Calculated properties

According to DFT (r2SCAN), a free-standing 1.24 nm thick (010) film of TiSi2 (Fddd) (with a the shortest axis and c the longest, 18 atomic layers, both faces Si-terminated and cut 0.72 Å above the next Ti layer, with 4.9 F atoms/nm² adsorbed in an ordered layer on the top face, 300 K, current along [100], by projection on atomic spheres) has a ballistic conductance projected onto layer 18 from the top (Si), normalised to the total of 3.0 %. According to DFT (r2SCAN), a free-standing 0.76 nm diameter [100] nanowire of Cu$_{3}$Al (Pmmn) (with the a axis shorter than b, 16 atoms per repeat, as Al4Cu12, 300 K, current along the wire, by projection on atomic spheres) has a ballistic conductance projected onto the under-coordinated atoms, normalised to the total of 89.0 %. According to DFT (r2SCAN), a free-standing 0.74 nm diameter [10-10] nanowire of Ni$_{2}$Al$_{3}$ (P$\bar{3}$m1) (22 atoms per repeat, as Al14Ni8, 300 K, current along the wire, by projection on atomic spheres) (remark: partly reconstructed from the ideal cut; a lower structure may have been missed; gapped, so only thermal carriers conduct and the value is very unsure) has a ballistic conductance projected onto the under-coordinated atoms, normalised to the total of 80.0 %. At the DFT (r2SCAN) level, a free-standing 2.99 nm thick (111) film of HfN (Fm$\bar{3}$m) (23 atomic layers, both faces Hf-terminated, 300 K, current along [10-1], by projection on atomic spheres) (remark: a slightly lower magnetic state may exist) shows a ballistic conductance projected onto layer 1 from the top (Hf), normalised to the total of 14.8 %, a ballistic conductance projected onto layer 2 from the top (N), normalised to the total of 0.8 %, a ballistic conductance projected onto layer 3 from the top (Hf), normalised to the total of 2.5 %, a ballistic conductance projected onto layer 4 from the top (N), normalised to the total of 1.1 %, a ballistic conductance projected onto layer 5 from the top (Hf), normalised to the total of 6.6 % and a ballistic conductance projected onto layer 6 from the top (N), normalised to the total of 1.3 %. At the DFT (r2SCAN) level, a free-standing 0.63 nm diameter [001] nanowire of Pt$_{2}$Si (I4/mmm) (12 atoms per repeat, as Pt8Si4, 300 K, current along the wire, by projection on atomic spheres) shows a ballistic conductance projected onto the under-coordinated atoms, normalised to the total of 97.0 %. At the DFT (r2SCAN) level, a free-standing 0.66 nm thick (110) film of Os$_{2}$Al$_{3}$ (I4/mmm) (3 atomic layers, 300 K, current along [1-10], by projection on atomic spheres) shows a proportion of the total ballistic conductance G$_{bal}$ on the Al and Os atoms of plane 1 from the top of 38.9 % and a proportion of the total ballistic conductance G$_{bal}$ on the Al and Os atoms of plane 2 from the top of 22.1 %. At the DFT (r2SCAN) level, a free-standing 1.26 nm diameter [111] nanowire of ScAl (Pm$\bar{3}$m) (38 atoms per repeat, as Al19Sc19, 300 K, current along the wire, by projection on atomic spheres) (remark: partly reconstructed from the ideal cut; magnetic here, unlike the bulk, perhaps spuriously; functionals differ widely on its moments) shows a ballistic conductance projected onto the under-coordinated atoms, normalised to the total of 68.0 %. According to DFT (r2SCAN), a free-standing 0.97 nm thick (010) film of HfSi$_{2}$ (Cmcm) (6 atomic layers, both faces Si-terminated and cut 2.10 Å above the next Hf layer, 300 K, current along [001], by projection on atomic spheres) has a ballistic conductance projected onto layer 1 from the top (Si), normalised to the total of 22.6 %, a ballistic conductance projected onto layer 2 from the top (Hf), normalised to the total of 23.5 % and a ballistic conductance projected onto layer 3 from the top (Si), normalised to the total of 3.9 %.